Computed values

SevenNet-l3i5 (machine-learned potential) predicts that VWGe4 (P4/mmm, #123) has a shear modulus (Hill average) of 56.32 GPa, a Young's modulus (Hill average) of 148.7 GPa, an elastic constant C11 of 206.5 GPa, an elastic constant C12 of 165.4 GPa, an elastic constant C13 of 74.89 GPa and an elastic constant C33 of 208.9 GPa.
SCAN+rVV10 gives vanadium at the Sn position in SnPtO4 (P2/m, #10) (1 in 4) a calculated widest gap near the Fermi level of 0.631 eV and a calculated gap between filled and empty levels of 0.631 eV.